PdF2-type NiF2 in Pa-3 by HSE06 → ω_max(Γ) in HSE06 without LO-TO splitting 451 cm^-1, integrated molar absorption coefficient of the strongest IR line at the HSE06 level 457 km/mol per formula unit, HSE06 total integrated infrared absorption intensity per unit volume 21.37 km/mol per Å³, HSE06 IR intensity ratio I_max/ΣI 69 %, ν (strongest IR line, HSE06) 346 cm^-1
B2Be2O5 in C2, monoclinic by r2SCAN → magnetization M 0.00 Bohr magnetons per atom